Calculated properties

HSE gives a v_Cu^0 center (site 2 of 5) in AuCu7Sn8 [P2/m, no. 10] (32 atoms per supercell, pure elements as reference) (remark: doubtful: it includes the strain energy of another functional's geometry) a defect formation energy of 0.46 eV.
HSE gives an Y_Sc^0 center (site 4 of 5) in YSc5AlN7 [Cm, no. 8] (28 atoms per supercell, pure elements as reference) (remark: doubtful: it includes the strain energy of another functional's geometry) a defect formation energy of 0.92 eV.
DFT-LDA gives a N_i^0 center in KH2N [P21212, no. 18] (32 atoms per supercell, pure elements as reference) (remark: doubtful: it includes the strain energy of another functional's geometry) a defect formation energy of 1.10 eV.
SevenNet-0 (machine-learned potential) predicts that a Zr_Pt^0 center (site 1 of 4) in Zr2MnPt9 [P4/mmm, no. 123] (24 atoms per supercell, pure elements as reference) has a defect formation energy of -1.29 eV.
HSE predicts that a H_i^0 center in Y8GeAs3Te3 [R-3m, no. 166] (30 atoms per supercell, pure elements as reference) (remark: doubtful: it includes the strain energy of another functional's geometry) has a defect formation energy of -0.54 eV.
GGA-PBEsol gives a neutral N interstitial in Ba2MgSbO6 [Fm-3m] (30-atom cell, from the pure elements) a defect formation energy of 0.82 eV.
SevenNet-0 (machine-learned potential) gives a N_i^0 center in In4AlN2As3 [P1, no. 1] (30 atoms per supercell, pure elements as reference) a defect formation energy of 0.54 eV.
PET-MAD-S 1.6 (machine-learned potential) gives a neutral Sn vacancy in Zr2Sn [I4/mmm] (27-atom cell, Sn-rich) a defect formation energy of 3.20 eV.
MACE-MPA-0+D3(BJ) (machine-learned potential) predicts that an Al_Li^0 center in Rb2LiAlH6 [P-3m1, no. 164] (60 atoms per supercell, pure elements as reference) has a defect formation energy of 2.97 eV.
vdW-DF predicts that a v_In^0 center in La3InO3 [C2/m, no. 12] (28 atoms per supercell, pure elements as reference) (remark: doubtful: it includes the strain energy of another functional's geometry) has a defect formation energy of 1.82 eV.
DFT-LDA predicts that a neutral Rh-on-Nb antisite in NbRhNi4 [F-43m] (24-atom cell, from the pure elements) (remark: doubtful: it includes the strain energy of another functional's geometry) has a defect formation energy of 2.74 eV.
BEEF-vdW predicts that an Au_In^0 center in Ti2Pd2Au2InAl [P-4m2, no. 115] (32 atoms per supercell, pure elements as reference) (remark: doubtful: it includes the strain energy of another functional's geometry) has a defect formation energy of 0.11 eV.
BEEF-vdW predicts that a v_Sb^0 center in InGaAl2Sb4 [P-42m, no. 111] (32 atoms per supercell, pure elements as reference) (remark: doubtful: it includes the strain energy of another functional's geometry) has a defect formation energy of 0.22 eV.
r2SCAN+SOC predicts that a v_Te^0 center (site 2 of 2) in BaSn5Te6 [C2/m, no. 12] (36 atoms per supercell, pure elements as reference) (remark: doubtful: it includes the strain energy of another functional's geometry) has a defect formation energy of 1.66 eV.
GGA-PBEsol gives a neutral La vacancy in LaZnSi [P63/mmc] (24-atom cell, from the pure elements) a defect formation energy of 4.18 eV.
DFT-LDA predicts that a Cu_i^0 center in ordered Hg0.125Zn0.875S [Cm, no. 8] (32 atoms per supercell, pure elements as reference) (remark: doubtful: it includes the strain energy of another functional's geometry) has a defect formation energy of 2.22 eV.
r²SCAN predicts that a neutral Pt vacancy in ScPtPdZn [I-4m2] (32-atom cell, from the pure elements) has a defect formation energy of 2.54 eV.
GGA-PBEsol gives a Zn_i^0 center in La6PtZn5 [C2/m, no. 12] (36 atoms per supercell, pure elements as reference) a defect formation energy of 0.53 eV.
SevenNet-0 (machine-learned potential) predicts that a v_H^0 center in LiPdH [P4/mmm, no. 123] (48 atoms per supercell, pure elements as reference) has a defect formation energy of 0.03 eV.
PET-OMat-S (machine-learned potential) gives an As_i^0 center in InGaAsSb [Pmm2, no. 25] (24 atoms per supercell, pure elements as reference) a defect formation energy of 2.06 eV.
HSE predicts that a neutral Cu-on-Zn antisite (site 3 of 3) in Cu6Zn6In [C2/m] (26-atom cell, from the pure elements) (remark: doubtful: it includes the strain energy of another functional's geometry) has a defect formation energy of 0.17 eV.
SG4 gives a H_i^0 center in Rh3Ge2 [P-3m1, no. 164] (30-atom supercell, Ge-rich conditions) (remark: doubtful: it includes the strain energy of another functional's geometry) a defect formation energy of 0.22 eV.
GGA-PBEsol predicts that a neutral Ga-on-P antisite (site 1 of 6) in Ga7P6As [R3m] (42-atom cell, from the pure elements) has a defect formation energy of 2.49 eV.
r²SCAN gives a Cr_Nb^0 center in CrNbCN [P4/mmm, no. 123] (32 atoms per supercell, pure elements as reference) (remark: doubtful: it includes the strain energy of another functional's geometry) a defect formation energy of 1.16 eV.